Calculated properties

At the r²SCAN level, a Sn–Mg defect pair (Sn_In–Mg_In) in zinc-blende InP (charge 0) (remark: such values missed their lab check, which had only other elements; one k-point can split like atoms by about 0.3 eV) shows an initial-state ΔBE(P 2p) vs. defect-free crystal (single atom at r = 1.4 Å from defect center) of -0.01 eV, a mean P 2p BE shift vs. defect-free bulk in the initial-state approximation (2 atoms 3.3 Å from the defect centre, lower-valued of 2 groups at this distance) of -0.47 eV, a mean P 2p BE shift vs. defect-free bulk in the initial-state approximation (2 atoms 3.3 Å from the defect centre, higher-valued of 2 groups at this distance) of 0.38 eV, an In 3d core-electron binding energy shift ΔCEBE referenced to defect-free bulk (initial-state model, mean of 4 atoms at a distance of 3.6 Å from the defect centre) of 0.03 eV, an initial-state P 2p core-level binding-energy shift relative to the perfect crystal (single atom 4.4 Å from the defect center, lower value of the 2 inequivalent sites at that distance) of -0.50 eV and an initial-state ΔEB(P 2p) w.r.t. perfect crystal (one atom at r = 4.4 Å from defect center, higher-valued of 2 site types at this r) of 0.41 eV.

At the r²SCAN+rVV10 level, H_i near the a-HfO2/1L-MoS2 interface (0.4 Å into the monolayer MoS2 from interface 2, bonded to 1 O at charge +1, bonded to 1 S at charge -1) (remark: one site in one model; the same calculation in HSE06 missed its lab check) shows a defect effective U parameter centered on charge state 0 of -2.37 eV.

At the transition-state theory on r²SCAN+rVV10 level, the reaction Si-N + HCl → Si-Cl + H-N of one molecule with one Si-N bond in silicon-rich hydrogenated amorphous silicon nitride (SiN:H) with 13% H (modelled as Si52N56H16) (at one 1.73 Å bond picked as typical, with the attacked Si bonded to 1 H, 2 N and 1 Si, and the leaving N to 3 Si at angles of 108° and 127° to the bond) (remark: not checked against measurements; the glass is a bond-switching model; the highest of 2 saddles; rough, as the saddle's unstable mode wasn't resolved; the attacked bond doesn't fully break; a higher saddle may lie on the way; no tunnelling or back reaction) shows a base-10 logarithm of the ZPE-inclusive rate prefactor in s⁻¹ at 25 °C of 10.8, a log10(k/s⁻¹) at 400 °C, with the molecule already next to the bond of -1.6, a log10(r/s⁻¹) for the per-bond rate r at 400 °C and an equilibrium gas pressure of 1 bar of -5.7, a base-10 logarithm of the ZPE-inclusive rate prefactor in s⁻¹ at 400 °C of 11.5, a log10(k/s⁻¹) at 900 °C, with the molecule already next to the bond of 4.1 and a log10(r/s⁻¹) for the per-bond rate r at 900 °C and an equilibrium gas pressure of 1 bar of -1.1.

According to HISS, Sn on La's site in hexagonal La2O3 (P-3m1) (net spin 1 μB at charge -2 and 0 μB at charge -3) (remark: one charge is never the lowest (negative U); the same atoms are lower as another defect; the host also self-traps holes; such values missed their lab check) has a vertical photoluminescence energy for hole capture at charge -3 of 3.86 eV and a vertical optical ionization energy, hole to the valence band, initial charge state -2 of 5.88 eV.

At the r²SCAN+rVV10 on rescaled rev-vdW-DF2 geometries level, subsurface phosphorus occupying an interstitial position in Ru(10-11) (1.5 P atoms/nm², most stable site 2.15 to 4.3 Å deep) (remark: the same calculation in rev-vdW-DF2 missed its lab check on pure metals; metastable, as a structure with a displaced host atom lies over 1 eV lower) shows a reaction energy ΔE for PH3(g) → absorbed P + 3/2 H2(g) (ΔE < 0 exothermic) of 2.85 eV and an energy relative to adsorbed P of 5.96 eV.

At the rev-vdW-DF2 level, the reaction Co(acac)2(g) + 1.269 Al(CH3)3(g) → Co(s) + 1.269 Al(acac)(CH3)2(g) + 0.6538 CHCCHCO(g) + 0.4038 CO2(g) + 1.904 CH4(g) (acac: acetylacetonate) (remark: this method missed its lab check, putting depositions too far uphill) shows a ZPE-uncorrected reaction energy (electronic energies only) of -1.59 eV, a Gibbs reaction energy at 200 °C, all gases at 1 bar each of -3.01 eV, a Gibbs reaction energy at 300 °C, all gases at 1 bar each of -3.28 eV and a Gibbs reaction energy at 400 °C, all gases at 1 bar each of -3.55 eV.

At the level of a mean-field microkinetic model on optB88-vdW//rev-vdW-DF2 (worse than guessing on published processes), W deposition on an W(110) substrate by thermal ALD with sequential exposures to W(CO)6 and then (CH3)3CNH2 (doses: 10 Pa for 2 s then 100 Pa for 10 s, with 5 s purges) (remark: this model missed its lab check; the model has no sink for the precursor's carbon, so any that stays limits growth; no growth of W, with solid C favoured; that may be false, as this functional puts deposition too far uphill) shows a net W GPC at 100 °C of 0.00 atoms/nm².

According to HSE06 (partly with r²SCAN force constants) + T-matrix and Boltzmann transport, Ni at a substitutional site (Ni_C) in diamond (C) (charge +2, no free-carrier scattering, 1e20 defects/cm³) (remark: the same calculation in r2SCAN missed its lab check on dopants that give free carriers; from a small supercell, whose images affect the defect strongly) has a phonon thermal conductivity kph at 300 K for a Casimir length of 20 nm of 64.4 W/m·K, a phonon thermal conductivity kph at 300 K for a Casimir length of 100 nm of 179 W/m·K and a phonon thermal conductivity kph at 300 K for a Casimir length of 1000 nm of 357 W/m·K.

According to HSE06 on r²SCAN geometries, an O atom (bonded to 2 In, 1 Ga and 1 Zn; 3.15 Å from the defect) at an O vacancy holding one H (charge -1; as H on metal; the missing O was bonded to 1 In, 2 Ga and 1 Zn; nearest metals Ga at 1.8 Å, In at 1.9 Å, Ga at 2.3 Å, Zn at 2.3 Å and Ga at 3.5 Å) in amorphous In-Ga-Zn oxide (In:Ga:Zn = 3:2:1) (remark: such values missed their lab check; a learned potential made the glass; metals trap two of the electrons, and in HSE06 such forms are almost never as stable as charge +1) has a ¹⁷O quadrupole coupling constant (C_Q) of 2.63 MHz.

According to LAK on r²SCAN geometries, an O atom (bonded to 1 Ga and 2 Zn; 3.19 Å from the defect) at an O vacancy with one H 2.6 Å away (charge -1; as H on metal; the missing O was bonded to 4 Zn; the metals nearest to the vacant site are Zn at 1.5 Å, Zn at 1.6 Å, Zn at 1.8 Å, Zn at 2.1 Å and Zn at 3.5 Å) in amorphous GaZnO_x (Ga/Zn = 1/2) (remark: such values missed their lab check; a learned potential made the glass; metals trap two of the electrons, and in HSE06 such forms are almost never as stable as charge +1) has a ¹⁷O quadrupole coupling constant (C_Q) of 4.84 MHz.

According to optB88-vdW//rev-vdW-DF2, SiH3CH3 on Si-terminated Mo3Si(110) with a preadsorbed N(CH3)2 density of 3.7 × 10¹⁴ cm⁻² (1.35 nm² cell) (remark: the same calculation in rev-vdW-DF2 missed its lab check on clean surfaces; the layer rearranges into a higher form than its reference, and a lower one may exist; the search may have missed a lower arrangement of the layer) has an Ead (negative = bound) of -1.08 eV and a change in E_ads with respect to the pristine surface (positive = less strongly bound) of 0.22 eV.

According to LAK on r²SCAN geometries, an O atom (bonded to 3 Ga; 3.70 Å from the defect) at an O vacancy holding one H (charge -1; as H on metal; the missing O was bonded to 2 Ga and 1 Zn; nearest metals Ga at 1.6 Å, Zn at 1.8 Å, Ga at 3.1 Å, Zn at 3.4 Å and Ga at 3.5 Å) in amorphous GaZnO_x (Ga/Zn = 2/1) (remark: such values missed their lab check; a learned potential made the glass; metals trap two of the electrons) has a ¹⁷O quadrupole coupling constant (C_Q) of 4.54 MHz.

According to r²SCAN ΔSCF on r²SCAN+rVV10 geometries, a surface Hf atom (bonded to 5 O and F; 4.0 Å below the adsorbate-free surface's top heavy atom) beside reacted SiCl4 (split into Cl3Si (on O) and Cl (on Hf)) on a-HfO2 with F coverage of 6.7 nm⁻² (coverage 0.84 per nm²) (remark: its lab check passed, but had no case like this; one small patch, and a learned potential made the glass; the surface is metastable, as it has a lower form; other products may be lower; less sure for a transition metal in a compound) has a Hf 4f7/2 CLS relative to the substrate component of 0.65 eV, an initial-state contribution to the Hf 4f7/2 core-level shift relative to the substrate peak of 0.61 eV and a core-hole screening contribution to the Hf 4f7/2 BE shift relative to the substrate signal of 0.04 eV.

According to DD-r²SCAN, a H–Si defect pair (H_i–Si_Ge) in diamond-cubic Ge (Fd-3m, no. 227) (net spin 0 μB at charge +1 and 1 μB at charge 0) (remark: one charge is never the lowest (negative U); such values missed their lab check) has a vertical photoionization energy for electron emission from charge state 0 of 0.19 eV and a vertical photoluminescence energy for hole capture at charge 0 of 0.52 eV.

According to r²SCAN, intergranular diffusion of B along the Σ5 (001) twist grain boundary of fcc Rh (remark: this method missed its lab check; may depend on the cell's width) has a Q ∥ [-130] (incl. any defect formation) of 1.38 eV.

At the RPBE ΔSCF on r²SCAN+rVV10 geometries level, a surface Al atom (bonded to 6 Ru and 3 Al, and to Ru of the adsorbate; 0.1 Å below the adsorbate-free surface's top heavy atom; one of 2 alike) beside intact adsorbed (2,4-dimethylpentadienyl)(ethylcyclopentadienyl)ruthenium on bare RuAl(110) surface (coverage 1.00 per nm²) (remark: its lab check passed, but had no case like this; partly dissociated, with a bond stretched by over 18%; its calibration, in a metal, may not carry over) shows an Al 2p3/2 binding energy (referenced to the Fermi level, calibrated to one measured line) of 71.83 eV.